Computed values

[HSE06-D3(BJ)//r2SCAN+rVV10] methylated a-SiO2 representing SiOCH, with surface densities of 2.8 nm⁻² for Si-CH3 and 1.4 nm⁻² for OH, bis(N,N'-diisopropylacetamidinato)manganese adsorbed, simulation cell cross-section 1.45 nm² (remark: not checked against measurements; one patch of a glass that a learned potential made; the slab may have a lower form): molecular adsorption energy (negative if bound) = -1.23 eV
[optB88-vdW//r2SCAN+rVV10] clean (0001) surface of ruthenium, bis(ethylcyclopentadienyl)ruthenium adsorbed on a full inhibitor layer of phenylphosphonic acid (bound by PhPO3H2 → PC6H6O3* + ½ H2; 1.9 per nm²), simulation cell cross-section 1.57 nm² (remark: not checked against measurements): molecular adsorption energy (negative if bound) = -1.25 eV
[rev-vdW-DF2//r2SCAN+rVV10] TiN(100) (clean surface), trihydrido(trimethylamine)aluminium adsorbed, simulation cell cross-section 1.16 nm² (remark: not checked against measurements; its electronic state is in doubt): molecular adsorption energy (negative if bound) = -1.87 eV
[ωB97M-V//r2SCAN+rVV10] amorphous HfO2 with 6.7 OH per nm², HfCl4 adsorbed on a full inhibitor layer of 1,2,4-triazole (bound by triazole + OH* → C2H2N3* + H2O; 4.2 per nm²), less one molecule per cell,, 1.19 nm² cell (remark: not checked against measurements; one patch of a glass that a learned potential made; the adsorbed precursor has a lower state, perhaps behind a barrier): molecular adsorption energy (negative if bound) = -1.52 eV